First-principles data

r2SCAN+rVV10 gives a P atom (bonded to 4 Mo of the surface) of reacted PCl3 (split into P (on Mo) and 3 × Cl (on Mo)) on bare Mo(110) (coverage 0.89 per nm²) (remark: other products may be lower) a shortest P–Mo_surf bond distance of 2.37 angstrom, a P-Mo bond length to surface (max) of 2.68 angstrom and a height above the topmost non-hydrogen atom of the adsorbate-free surface of 1.8 angstrom.